DFT results

the aqueous cleavage of the Si-O bond of Si(OH)2F-OSiH3 (a cluster model of SiO2) by HO2⁻ (keeping its O-O bond), 3 further explicit waters, etchant at 1 mol/L, associative path by ωB97M-V/SMD//B3LYP-D4 (remark: this method missed its lab check) => reactant-complex free energy at 25 °C, referenced to the free reactants -27.0 kJ/mol, Gibbs energy of activation Δ‡G for TS1 measured from the isolated reactants (formation of the Si-O bond, 25 °C) 5.6 kJ/mol, ΔG of the adduct intermediate with respect to the separate reactants at 25 °C -23.1 kJ/mol, Gibbs free energy of TS2 (Si–O bond cleavage) relative to the separated reactants at 25 °C 39.1 kJ/mol, relative Gibbs energy of the post-reaction complex (25 °C, separated reactants as zero) 1.7 kJ/mol